Calculated properties

Q: What does GGA-PBEsol give for Fe3Mo3Co (space group I4mm)?
A: The electronic DOS in a window of about ±0.4 eV centered on the Fermi energy is 1.112 states/eV per atom, the spin polarization near E_F is -2.73 %, the largest atomic spin magnetic moment is 1.893 μ_B and the mixing energy relative to Fe6Co and Mo6Co in the I4/mmm structure is 105.9 meV per atom.